DFT results

We ran ωB97X-D3(BJ) on gaseous POBr2 (name: dibromooxophosphorus) and found that its zero-point energy is 0.172 eV. We ran ωB97X-D3(BJ) on gaseous Cr(acac)⁺ (quintet, cation of: (acetylacetonato)chromium) and found that its zero-point energy is 3.098 eV. When gaseous Mo(O)HCl (name: chlorohydridooxomolybdenum) is calculated with ωB97X-D3(BJ), the zero-point energy is 0.275 eV. We ran ωB97X-D3(BJ) on gaseous [(LiI)2]⁺ (doublet, rearranged, cation of: lithium iodide dimer) and found that its zero-point energy is 0.094 eV. We ran ωB97X-D3(BJ) on gaseous Cu(PMe3)⁻ (singlet, in loosely held pieces, anion of: (trimethylphosphine)copper) and found that its zero-point energy is 3.096 eV. When gaseous Co(allyl)(CO)3⁻ (doublet, rearranged, anion of: (allyl)tricarbonylcobalt) is calculated with ωB97X-D3(BJ), the zero-point energy is 2.511 eV. When gaseous ScF3 (name: scandium trifluoride) is calculated with ωB97X-D3(BJ), the zero-point energy is 0.154 eV. When gaseous RuO2F⁺ (triplet, cation of: fluorodioxoruthenium) is calculated with ωB97X-D3(BJ) (remark: a ground state's spin is unsure), the zero-point energy is 0.202 eV. When gaseous IrO2Br2⁺ (singlet, cation of: dibromodioxoiridium) is calculated with ωB97X-D3(BJ), the zero-point energy is 0.231 eV, the lowest harmonic wavenumber is 99 cm-1 and the highest harmonic wavenumber is 1090 cm-1. When gaseous InHI⁺ (singlet, cation of: hydridoiodoindium) is calculated with ωB97X-D3(BJ), the zero-point energy is 0.195 eV. When gaseous WO(NMe2) (name: (dimethylamido)oxotungsten) is calculated with ωB97X-D3(BJ), the zero-point energy is 2.311 eV. When gaseous WCpH⁻ (doublet, anion of: (cyclopentadienyl)hydridotungsten) is calculated with ωB97X-D3(BJ), the zero-point energy is 2.378 eV. We ran ωB97X-D3(BJ) on gaseous TiCl2(OtBu) (name: (tert-butoxo)dichlorotitanium) and found that its zero-point energy is 3.509 eV. We ran ωB97X-D3(BJ) on gaseous La(iPr-fmd)2 (name: bis(N,N'-diisopropylformamidinato)lanthanum) and found that its zero-point energy is 11.799 eV. We ran ωB97X-D3(BJ) on gaseous Sn(OtBu)4⁺ (doublet, rearranged, cation of: tetrakis(tert-butoxo)tin) and found that its zero-point energy is 13.718 eV. When gaseous ZrCp(NMe2)2 (name: (cyclopentadienyl)bis(dimethylamido)zirconium) is calculated with ωB97X-D3(BJ), the zero-point energy is 6.756 eV.